Computed values

According to r2SCAN meta-GGA, CuGaTeS (#24) has a m_e*[100] of 0.13 m_0, a c-axis electron effective mass of 0.14 m_0 and an effective electron mass in the b direction of 0.16 m_0.